Sn2Mo3V3 (R32, no. 155), SL with (m, n) = (1, 1); DFT-HSE06; density of states within about 0.4 eV of the Fermi level 0.392 states/eV per atom